DFT results

rock-salt TaC [#225], magnesium dopant on a tantalum site, on 1 of 16 sublattice sites by r2SCAN (remark: doubtful) -> density of states within about 0.4 eV of the Fermi level 0.316 states/eV per atom
rhombohedral Ni6Ga8Al intermetallic [#148] by HISS -> density of states within about 0.4 eV of the Fermi level 0.198 states/eV per atom
D019 MoCo3 [#194], silver dopant on a cobalt site, on 1 of 18 sublattice sites by HISS -> density of states within about 0.4 eV of the Fermi level 0.397 states/eV per atom, spin polarisation near the Fermi level 15.51 %, net spin moment of the cell 34.62 μB, largest spin moment on one atom 2.033 μB
trigonal Ga5Al3N6As2 [#156], neutral vacancy on the nitrogen sublattice (site 3 of 6), 48-atom simulation cell by r2SCAN -> density of states within about 0.4 eV of the Fermi level 0.130 states/eV per atom
TbIrSi3 [I4mm], Ga substituting for Si (5-fold site), 1 in 15 by PBEsol -> density of states within about 0.4 eV of the Fermi level 1.428 states/eV per atom, spin polarisation near the Fermi level -81.42 %, net spin moment of the cell 28.94 μB, largest spin moment on one atom 5.820 μB
Sc9Ga3O2 [P-3m1], Al substituting for Ga (site 2 of 2), 1 in 6 by N12 -> density of states within about 0.4 eV of the Fermi level 0.880 states/eV per atom
rhombohedral ordered Zr0.25Ti0.75Se2 [#166] by LDA -> density of states within about 0.4 eV of the Fermi level 0.316 states/eV per atom
monoclinic silver tin antimonide AgSn2Sb3 [#9] by LDA -> density of states within about 0.4 eV of the Fermi level 0.173 states/eV per atom
gamma-TiAl [P4/mmm], Rh substituting for Ti, 6.25% Rh by SCAN+rVV10 -> density of states within about 0.4 eV of the Fermi level 0.791 states/eV per atom
cubic zinc aluminum sulfide ZnAl5S8 [#216], phosphorus dopant on a sulfur site (next to 3 Al and 1 Zn), on 1 of 32 sublattice sites by WC -> density of states within about 0.4 eV of the Fermi level 0.143 states/eV per atom
monoclinic CoPdNi4 intermetallic [#8], iron dopant on a nickel site (site 1 of 4), on 1 of 24 sublattice sites by r2SCAN+rVV10 -> density of states within about 0.4 eV of the Fermi level 0.994 states/eV per atom, spin polarisation near the Fermi level -71.53 %, net spin moment of the cell 33.21 μB, largest spin moment on one atom 3.199 μB
Cu4Te2S [P21/m], neutral N interstitial, 28-atom cell by SG4 -> density of states within about 0.4 eV of the Fermi level 0.482 states/eV per atom
orthorhombic zirconium tantalum carbide ZrTa3C4 [#47], neutral vacancy on the tantalum sublattice (site 2 of 2), 32-atom simulation cell by PBEsol -> density of states within about 0.4 eV of the Fermi level 0.262 states/eV per atom
orthorhombic Sc8P4Se3S [#42] by PBEsol -> density of states within about 0.4 eV of the Fermi level 0.362 states/eV per atom, energy of mixing from Sc2PSe and Sc2PS in the Pmmn structure 3.361 meV/atom
trigonal PdAg5Sn2 intermetallic [#156] by r2SCAN-L -> density of states within about 0.4 eV of the Fermi level 0.336 states/eV per atom
monoclinic Co8Pt3 intermetallic [#12] by vdW-DF2 -> density of states within about 0.4 eV of the Fermi level 1.235 states/eV per atom, spin polarisation near the Fermi level -51.80 %, largest spin moment on one atom 1.678 μB
orthorhombic Sc3In5 intermetallic [#65], neutral scandium-on-indium antisite defect (site 3 of 3), 32-atom simulation cell by PBEsol -> density of states within about 0.4 eV of the Fermi level 0.700 states/eV per atom
inverse Heusler Mn2CoGe by PBEsol (remark: doubtful) -> density of states within about 0.4 eV of the Fermi level 0.778 states/eV per atom, spin polarisation near the Fermi level 65.20 %, largest spin moment on one atom 2.640 μB
1T-VSe2, indium dopant on a vanadium site, on 1 of 9 sublattice sites by rMS-RPBEl -> density of states within about 0.4 eV of the Fermi level 0.494 states/eV per atom, spin polarisation near the Fermi level 49.09 %
monoclinic In3AsSb2 [#8] by SOGGA -> density of states within about 0.4 eV of the Fermi level 0.406 states/eV per atom
tetragonal ordered IrGa0.2Al0.8 [#123], neutral gallium-on-iridium antisite defect (site 1 of 3), 40-atom simulation cell by HSE12s -> density of states within about 0.4 eV of the Fermi level 0.251 states/eV per atom
beta-ZrSi [Cmcm], Sn substituting for Si, 1 in 12 by HISS -> density of states within about 0.4 eV of the Fermi level 0.262 states/eV per atom
tetragonal TaPd9Ga2 intermetallic [#123], neutral vacancy on the palladium sublattice (site 4 of 4), 48-atom simulation cell by PBEsol (remark: doubtful: the cells may differ in a second way, such as a distortion that only some of them made, so their differences needn't come from the stated change) -> density of states within about 0.4 eV of the Fermi level 0.435 states/eV per atom
monoclinic ruthenium rhodium telluride RuRhTe4 [#14] by r2SCAN -> density of states within about 0.4 eV of the Fermi level 0.506 states/eV per atom